{"compound": "damiaoite (PtIn2)", "method": "PBEsol + Boltzmann transport", "remark": "the same calculation in r2SCAN missed its lab check", "λ_mfp at 295 K, from ρλ/ρ_e-ph [nm]": 16.9, "current-weighted average mean free path of electrons at 295 K [nm]": 17.8}
{"compound": "CaAg", "space_group": "Cmcm", "system": "r²SCAN geometry, a < c < b setting", "method": "r2SCAN + SOC + Boltzmann transport with a constant mean free path", "remark": "the same calculation in r2SCAN missed its lab check", "Hall carrier density at 295 K from the absolute value of the average Hall coefficient [×10²² cm⁻³]": 13.0, "Hall mobility at 295 K divided by the mean free path in nm [cm²/Vs]": 0.349}
{"compound": "Ge(001) surface with a 2×1 surface unit cell and H termination", "system": "reaction H* + H* → H2(g) (recombinative desorption) at the two atoms of one dimer (Ge-H and Ge-H), 2.56 nm² surface cell", "method": "r2SCAN+rVV10", "transition-state interatomic distance of the H–H bond made in the reaction [Å]": 0.95, "TS bond length of the shorter of the two Ge–H bonds that are cleaved [Å]": 1.84, "TS bond length of the longer of the two Ge–H bonds that are cleaved [Å]": 1.96, "minimum possible magnitude of the imaginary frequency at the saddle point [cm-1]": 894}
{"compound": "SiCl4 on the Si0.5Ge0.5(100) surface bearing OH on Si and H on Ge of every dimer in the alternate-side configuration", "system": "non-dissociative adsorption, θ = 0.82 nm⁻²", "method": "r2SCAN+rVV10", "remark": "one random arrangement of the alloy", "surface distortion energy [eV]": 0.01, "deformation energy of the adsorbate [eV]": 0.00, "interaction energy between the distorted adsorbate and distorted surface [eV]": -0.37, "non-local van der Waals contribution to the adsorption energy [eV]": -0.24, "change in zero-point energy upon adsorption [eV]": 0.01, "ω_max of the adsorbate (harmonic) [cm-1]": 613}
{"compound": "amorphous InGaZnO4", "system": "O atom (bonded to 2 In and 1 Ga; 3.65 Å from the defect) at an O vacancy holding two H (charge +2; as one H on metal and a hydroxyl; the missing O was bonded to 2 In and 1 Zn; nearest metals In at 2.0 Å, In at 2.3 Å, Zn at 2.7 Å, Ga at 3.4 Å and Ga at 3.6 Å)", "method": "HSE06 on r2SCAN geometries", "remark": "such values missed their lab check; a learned potential made the glass; the structure isn't a minimum in HSE06", "¹⁷O quadrupole coupling C_Q (eQV_zz/h) [MHz]": 6.66}
{"compound": "Zr2Ni7", "space_group": "C2/m", "system": "r2SCAN structure, axes a < c < b", "method": "LAK + Boltzmann transport with a constant mean free path", "remark": "not checked against measurements", "transverse Lorentz-force magnetoresistance Δρ/ρ (mean over three axes, B × MFP = 100 T nm) [%]": 2.7, "transverse Lorentz-force magnetoresistance Δρ/ρ (mean over three axes, B × MFP = 1000 T nm) [%]": 61, "longitudinal orbital MR (three-axis average, field × mean free path = 100 T nm) [%]": 1.2, "longitudinal orbital MR (three-axis average, field × mean free path = 1000 T nm) [%]": 23}
{"compound": "aqueous [La(H3SiO4)(H2O)7]²⁺", "system": "square antiprismatic, singlet, ligand bound by 1 O, protonated at O ×3; ligand, in any protonation state: silicate", "method": "ωB97M-V/SMD//B3LYP-D4 with 12 explicit outer waters", "net IAO charge on the outer-sphere waters [e]": 0.47}
{"compound": "amorphous mixed oxide of indium, gallium and zinc in the atomic proportions 1:2:1", "system": "In atom (bonded to 5 O and 1 H; to 6 O without the defect; 2.05 Å from the defect) at an O vacancy holding one H (charge -1; as H on metal; the missing O was bonded to 2 In and 1 Ga; nearest metals Ga at 1.6 Å, In at 1.9 Å, In at 2.3 Å, In at 3.2 Å and Zn at 3.3 Å)", "method": "HSE06 on r2SCAN geometries", "remark": "such values missed their lab check, which had only other elements; a learned potential made the glass; metals trap two of the electrons, and in HSE06 such forms are almost never as stable as charge +1", "quadrupole coupling constant C_Q of ¹¹⁵In [MHz]": -144}